Calculated properties

tetragonal ordered Sn0.375Ge0.625 (space group P-4m2, #115), -0.75% biaxial strain in the (110) plane; HSE; energy difference ΔE with respect to the unstrained lattice: 1.007 meV per atom; ⟨σ∥⟩ (tension positive): -0.804 GPa
4H-Ag, +2% biaxial strain in the (0001) plane; r²SCAN (remark: doubtful); energy difference ΔE with respect to the unstrained lattice: 7.034 meV per atom
orthorhombic ordered Hg0.25Cd0.75O (space group Pmmm, #47), +1.5% uniaxial strain along [010]; BEEF-vdW; energy difference ΔE with respect to the unstrained lattice: 0.801 meV per atom; stress along the uniaxial loading direction (positive for tension): 1.282 GPa
double perovskite Sr2AlTaO6 (space group Fm-3m, #225), -2.4% uniaxial strain along [001]; GGA-PBEsol; energy difference ΔE with respect to the unstrained lattice: 6.303 meV per atom; stress along the uniaxial loading direction (positive for tension): -7.244 GPa